formula & space group & system & method & result \\
\hline
trigonal Ti$_{3}$TaAl$_{2}$N$_{2}$ & P3m1 & $\mathrm{O_{N}}$ (next to 3 Ta and 3 Ti), 1 of 8 replaced & hybrid DFT (HSE06) & energy of substitution -0.42 eV \\
NbVB & I4/mmm & (100) surface, 6.6 Å film & optB88-vdW & average DOS within approximately ±0.2 eV of the Fermi level 0.862 states/eV per atom \\
monoclinic YAg$_{5}$Al$_{7}$ & C2 & $\mathrm{V_{Al}}^{0}$ (next to 4 Ag and 6 Al), 26-atom simulation cell & DFT-LDA & average DOS within approximately ±0.4 eV of the Fermi level 0.283 states/eV per atom \\
CrIrCo2 & Cmcm & Mn substituting for Co, 1 in 16 & DFT (PBEsol) & near-E$_{F}$ spin polarization 0.07 % \\